First-principles data

According to HSE06 on r2SCAN geometries, the metal with the most spin at an O vacancy holding one H (charge 0; with one electron trapped on metals) in amorphous In-Zn mixed oxide with a molar In-to-Zn ratio of 1:1 (remark: not checked against measurements; a learned potential made the glass; this method's Ga and In couplings were 30 to 70% too small in two measured radicals; the isotropic part lacks core polarization; such forms are almost never the stable ones; most sites may ionize in a larger cell; some sites have a separate and much higher structure than the next lower charge's) has a ¹¹⁵In A_iso, averaged over the 5 sites where that atom is In of 3620 MHz, a lowest ¹¹⁵In Fermi contact hyperfine coupling over 5 sites where the metal in question is In of 2131 MHz, a maximum isotropic ¹¹⁵In hyperfine coupling constant among 5 sites where that atom is In of 7496 MHz and a 1σ scatter of the ¹¹⁵In Fermi contact term A_iso across 5 sites where that is In of 2211 MHz. According to optB86b-vdW on r2SCAN geometries, vacancy-mediated W diffusion in Ni3Si in Pm-3m, No. 221 (on the Ni sublattice, in a pair with one Ni vacancy) (remark: not checked against measurements; an upper bound; activation energies built on it missed their lab check) has an activation energy for migration in three dimensions of 0.88 eV and a maximum saddle-point energy of the dopant-moving jumps, with the lowest dopant–vacancy pair as zero of 0.71 eV. At the RPBE//r2SCAN+rVV10 level, the reaction O-SiH(NMe2)2* + OH → O-SiH(NMe2)(OH)* + NMe2 (ligand's substitution by a radical; following O-H* + SiH(NMe2)3 → O-SiH(NMe2)2* + HNMe2; the grafted Si is bonded to one O of the surface) on α-cristobalite SiO2(101) with 4.9 single silanols per nm² (1.63 nm² cell) (remark: not checked against measurements; a higher saddle may lie on the way) shows a relative energy of the TS (separated reactants = 0) of -1.28 eV, an E(TS) − E(adsorbed products) of 0.74 eV and an overall Ea (max. rise from any state to a later state, incl. desorption) of 0.24 eV. At the r2SCAN+rVV10 level, the band of the N-H stretch of weakly hydrogen-bonded NH bonded to two Si (one mode per cell) at the reacting site after the step O-H* + SiMe3(NMe2) → O-SiMe3* + HNMe2 on (0001)-oriented β-Si3N4 with 6.0 OH and 6.0 NH surface species per nm² (cell area 1.5 nm²) (remark: such values missed their lab check in r2SCAN+rVV10; the product may have lower forms) shows a harmonic frequency of 3530 cm-1 and a ν̃_harm with H replaced by ²H of 2578 cm-1. According to rev-vdW-DF2, the reaction MoO2Br2* + SiH3* → MoO2Br* + SiH3Br* on Mo/Si-terminated tetragonal MoSi2(110) (remark: this method missed its lab check; close to its periodic image, so may depend on the cell's size) has an activation barrier with respect to the separately adsorbed reactants of 0.66 eV. According to r2SCAN+rVV10, a free-standing (110) film of 2 cation layers cut from tetragonal (P42/nmc) ZrO2 (indexed on a 3.6 × 3.6 × 5.2 Å cell, in-plane lattice relaxed, with areas as cut, bare) (remark: this method missed its lab check; the film left that phase as it relaxed, and what it became depends on the search) has a relative change in interlayer spacing from the bulk value for cation layers 1 and 2 (layer 1 at the surface, mean of the two faces) of -5.1 %. At the DFT (r2SCAN) level, Nb on Mo's site in amorphous Mo2C (mean over sites) (remark: not checked against measurements; a learned potential made the glass) shows an E_sub (vs. bulk Nb and bulk Mo) of -0.48 eV. According to HSE06 on r2SCAN geometries, P-site C at the P core of the 90° Lomer dislocation in GaP in F-43m, No. 216 (Burgers vector 1/2⟨110⟩, line along ⟨110⟩, glide plane (001), core structure: 5/7 ring, one defect per 15.4 Å of line) (remark: not checked against measurements; the crystal between the cell's cores is strongly sheared) has a most stable charge state at the dislocation core with the Fermi level at mid-gap of -1 e and a most stable charge state in the bulk with the Fermi level at mid-gap of -1 e. According to HSE06 on r2SCAN geometries, a Ga atom (bonded to 4 O; 1.98 Å from the defect) at an O vacancy (charge +2; the missing O was bonded to 3 Ga; nearest metals Ga at 2.0 Å, Ga at 2.1 Å, Ga at 2.2 Å, In at 3.2 Å and Ga at 3.7 Å) in amorphous In-Ga mixed oxide with a molar In-to-Ga ratio of 1:2 (remark: such values missed their lab check; a learned potential made the glass; includes a lasting rearrangement of the glass) has a ⁷¹Ga quadrupolar coupling constant C_Q of 34.6 MHz. At the r2SCAN ΔSCF on r2SCAN+rVV10 geometries level, an F atom (bonded to Hf of the surface) of reacted F2 (split into 2 × F (on Hf)) on hydroxylated monoclinic HfO2(-111) slab carrying 2.3 terminal OH groups, 2.3 bridging OH groups and 2.3 H2O molecules per square nanometer of surface (surface coverage 0.76 nm⁻²) (remark: not checked against measurements; other products may be lower) shows a ΔBE(F 1s) vs. F bonded to F in F2(g) of -8.34 eV, a ΔBE_initial(F 1s) vs F bonded to F in gas-phase F2 of -5.48 eV and a final-state contribution ΔE_final to the F 1s BE shift from F bonded to a neighboring F in gaseous F2 of -2.86 eV. At the r2SCAN on r2SCAN+rVV10 geometries level, the reaction Al-O + H2S → Al-SH + H-O of one molecule with one Al-O bond in LaAlO3 in non-crystalline form (one typical scissile bond of 1.78 Å, first coordination shell of the attacked Al: 4 O, of the leaving O: 2 Al, 2 La at 95°, 100° and 135° from the bond) (remark: the same calculation in r2SCAN+rVV10 missed its lab check on reaction energies; a learned potential made the glass; other bonds change too; the search is unsure in glasses with a metal; the molecule falls apart with no barrier; includes a lasting rearrangement of the glass) shows a net reaction energy E_rxn (reference: molecule in vacuum and empty glass matrix, negative values favorable) of 2.94 eV. According to transition-state theory on rev-vdW-DF2//r2SCAN+rVV10, the etch step (*Ge)3GeF + H2O(g) → (*Ge)3Ge(OH) + HF(g) (H2O replacing F) on Ge(111) with one F on each top Ge atom (1.25 nm² surface cell) (remark: r2SCAN+rVV10 missed its lab check on barriers) has a log10 of the rate per vacant site in s⁻¹ for barrier crossing from the gas phase, 1 Torr and 25 °C of 0.0, a log10 of the rate per vacant site in s⁻¹ for barrier crossing from the gas phase, 1 Torr and 250 °C of 0.8, a log10 of the rate per vacant site in s⁻¹ for barrier crossing from the gas phase, 1 Torr and 600 °C of 1.3, a log10 of the unimolecular rate constant in s⁻¹ at 25 °C, adsorbed state to transition state of 3.4, a log10 of the unimolecular rate constant in s⁻¹ at 250 °C, adsorbed state to transition state of 7.0 and a log10 of the unimolecular rate constant in s⁻¹ at 600 °C, adsorbed state to transition state of 8.8. According to DFT (PBEsol), ZrN in Fm-3m (under a constant hydrostatic tension of 2 GPa, in tension along [100], other stresses relaxed, stress and strain counted from the hydrostatic state) has a true tensile stress at 1% strain of 4.83 GPa, a true tensile stress at 2.5% strain of 11.2 GPa, a true tensile stress at 5% strain of 19.7 GPa and a true tensile stress at 7.5% strain of 25.7 GPa. According to rev-vdW-DF2, Al(CH3CH(CH2)CH3)(iPr-amd) adsorbed on Al-terminated Ni2Al3(10-11) (iPr-amd: N,N'-diisopropylacetamidinate) has an adsorption-induced work function change at a coverage of one adsorbate per 1.93 nm² of -0.46 eV and a highest harmonic wavenumber of the adsorbate of 3049 cm-1. At the optB88-vdW//rev-vdW-DF2 level, the reaction CH3OH* → CH2OH* + H* on Ru(0001) precovered with 2.5 acac per nm² (1.59 nm² cell, acac: acetylacetonate) (remark: the same calculation in rev-vdW-DF2 missed its lab check on clean surfaces' barriers; the barrier may be too high, as the path starts above the reactants' lowest state) shows a barrier height from the adsorbed reactant to the transition state of 1.06 eV, an Ea of the reverse step, with the products adsorbed apart as the reference of 1.06 eV and a saddle-point energy with respect to the gaseous reactant of 0.17 eV. According to ωB97M-V/SMD//B3LYP-D4, the first transition state in the aqueous oxidation of the Ge-Ge bond of Ge(OH)2-Ge on an edge of a ten-atom cage cut from germanium and capped with H, as on a (100) face (a cluster model of germanium) by HO2⁻ (3 further explicit waters, etchant at 1 mol/L, multistep oxidation; at this point: Ge-O forms) has a Wiberg bond order (WBO) of the germanium–germanium bond to the leaving group of 0.93, an IAO charge on the central Ge atom of 0.91 e, a q_IAO(leaving Ge) of 0.03 e and a Ge-O WBO (bond being formed) of 0.08. According to DD-PBE0 on HSE06 geometries, Zr on Al's site next to interstitial H in alpha-Al2O3 in R-3c (charge +1, spin 1/2, about C1 symmetry, nucleus: Al with 6 O at 1.88 to 1.94 Å and 1 H at 1.95 Å, 1.95 Å from the atom with the most spin) (remark: this charge is never the stable one; the isotropic part lacks core polarization) has a ²⁷Al Fermi contact coupling A_iso of -15.3 MHz and a ²⁷Al dipolar hyperfine coupling b (A∥ = a_iso + 2b) of 0.71 MHz. According to rev-vdW-DF2, an ordered monolayer of the sulfonic acid C18H38O3S (R-SO3H → RSO3* + ½ H2, R = octadecyl) on bare Ir(111) (3.93 molecules per nm², 1 per cell) (remark: not checked against measurements; a thicker slab probably binds a little more strongly) has a ΔE_rxn per molecule (vs uncoated surface + gas, negative if favourable) of -2.44 eV and a monolayer formation energy per unit area from the uncoated surface and the gas (negative if favourable) of -9.6 eV/nm². According to DD-r2SCAN, a pair made of a vacant O site and a Ta-on-Hf substitution in HfO4Zr in Pc, No. 7 (ordered alloy, lowest-energy configuration for each charge state) (remark: not checked against measurements) has a trace of the relaxation volume tensor for q = +3, EF at the VBM of -0.4 Å3, a relaxation volume for q = +3, EF at the CBM of 6.1 Å3, a strain derivative of the defect formation energy, dE_f/dε, for biaxial tension in the (001) plane, q = +3, EF at the VBM of -75 meV/% and a strain coefficient of the formation energy for uniaxial stress along [100], tension positive, charge state q = +3, EF = VBM of -71 meV/%. At the ωB97M-V/SMD//B3LYP-D4 level, wet-etch cleavage of the B–N linkage in B(NH2)2–NHB(NH2)2 by HF together with H3O⁺ in aqueous solution, a cluster model for boron nitride (extra explicit H2O: 3, etchant: 1 mol/L, preassociated, mechanism: associative) (remark: this method missed its lab check; probably overstates the barrier, as another protonated group would leave first) shows a gas-phase electronic energy component of the Gibbs free energy of activation at 25 °C of 95.5 kJ/mol, a continuum solvation correction ΔΔG_solv to the free-energy barrier at 25 °C of -4.1 kJ/mol, a zero-point energy contribution to the Gibbs free energy of activation at 25 °C of -12.3 kJ/mol, a thermal contribution to the activation enthalpy (excluding zero-point energy) at 25 °C of 3.0 kJ/mol and a −TΔS contribution to ΔG‡ at 25 °C of -6.9 kJ/mol. At the LAK on r2SCAN geometries level, an O atom (bonded to 1 In and 3 Ga; to 1 In and 2 Ga without the defect; 2.33 Å from the defect) at interstitial H (charge -1; as H on metal; nearest metals Ga at 1.5 Å, Ga at 1.7 Å, Ga at 2.9 Å, In at 3.0 Å and In at 3.3 Å) in amorphous In-Ga mixed oxide with a molar In-to-Ga ratio of 1:1 (remark: such values missed their lab check; a learned potential made the glass; usually not the lowest form at this charge) shows a ¹⁷O C_Q of 4.85 MHz. At the r2SCAN+rVV10 on rev-vdW-DF2 geometries level, an ordered monolayer of the amine C10H6F17N (R-NH2 → RNH2*, R = 1H,1H,2H,2H-perfluorodecyl) on pristine MgO(100) (3.79 molecules per square nanometre, with 2 in the computational cell) (remark: not checked against measurements) shows a ΔE_rxn per molecule (vs uncoated surface + gas, negative if favourable) of -1.53 eV. According to RPBE//rev-vdW-DF2, CH3NCHC(CH2)O* dissociation to CH3NCH* and CH2CO* on the mixed Ni/Si termination of NiSi(010) (b < a < c setting) (remark: not checked against measurements) has a reaction energy relative to isolated adsorbed species, without coadsorbate interactions of -0.13 eV. At the optB86b-vdW level, a bilayer of GaSe-type GaInTe2 (Te-In-Ga-Te from the bottom) on GaSe-type GaInTe2 (Te-Ga-In-Te from the bottom) sliding from AbbA BccB to AbbA CaaC stacking (sites lettered from the bottom, anions in capitals) (remark: the same calculation in r2SCAN+rVV10 missed its lab check; sensitive to the choice of valence shells) shows a shear domain wall thickness in the FK model of 3.51 nm.